Calculated properties

gaseous CCl3I, name: trichloroiodomethane by binary-encounter-Bethe (BEB) theory on G0W0 levels//ωB97X-D3(BJ) (remark: this method missed its lab check) -> peak total electron-impact ionization cross section 17.2 Å²
gaseous V(tBu)Cl3, name: (tert-butyl)trichlorovanadium by binary-encounter-Bethe (BEB) theory on G0W0 levels//ωB97X-D3(BJ) (remark: not checked against measurements) -> peak total electron-impact ionization cross section 25.4 Å², electron energy at the peak of the ionization cross section 72 eV
gaseous As(SH)3, name: tris(sulfanyl)arsine by binary-encounter-Bethe (BEB) theory on G0W0 levels//ωB97X-D3(BJ) (remark: this method missed its lab check) -> peak total electron-impact ionization cross section 17.2 Å²
gaseous GaFBr, name: bromofluorogallium by binary-encounter-Bethe (BEB) theory on G0W0 levels//ωB97X-D3(BJ) (remark: this method missed its lab check) -> peak total electron-impact ionization cross section 8.15 Å²
gaseous TiHCl2, name: dichlorohydridotitanium by binary-encounter-Bethe (BEB) theory on G0W0 levels//ωB97X-D3(BJ) (remark: not checked against measurements) -> peak total electron-impact ionization cross section 10.8 Å², electron energy at the peak of the ionization cross section 70 eV
gaseous Te(CF3), name: (trifluoromethyl)tellurium by binary-encounter-Bethe (BEB) theory on G0W0 levels//ωB97X-D3(BJ) (remark: this method missed its lab check) -> peak total electron-impact ionization cross section 9.66 Å²
gaseous SiCl3(OtBu), name: (tert-butoxy)trichlorosilane by binary-encounter-Bethe (BEB) theory on G0W0 levels//ωB97X-D3(BJ) (remark: this method missed its lab check) -> peak total electron-impact ionization cross section 25.2 Å²
gaseous GeH2(CF3), name: dihydrido(trifluoromethyl)germanium by binary-encounter-Bethe (BEB) theory on G0W0 levels//ωB97X-D3(BJ) (remark: this method missed its lab check) -> peak total electron-impact ionization cross section 8.96 Å²
gaseous BH3(NCMe), name: (acetonitrile)trihydridoboron by binary-encounter-Bethe (BEB) theory on Hartree-Fock orbitals with an ωB97M-V threshold (remark: this method missed its lab check) -> peak total electron-impact ionization cross section 9.23 Å²
gaseous AlBr3(CO), name: tribromo(carbonyl)aluminium by binary-encounter-Bethe (BEB) theory on Hartree-Fock orbitals with an ωB97M-V threshold (remark: this method missed its lab check) -> peak total electron-impact ionization cross section 16.3 Å²
gaseous CClBr2I, name: dibromochloroiodomethane by binary-encounter-Bethe (BEB) theory on Hartree-Fock orbitals with an ωB97M-V threshold (remark: this method missed its lab check) -> peak total electron-impact ionization cross section 17.2 Å²
gaseous SH(OEt), name: ethoxohydridosulfur by binary-encounter-Bethe (BEB) theory on Hartree-Fock orbitals with an ωB97M-V threshold (remark: this method missed its lab check) -> peak total electron-impact ionization cross section 10.4 Å²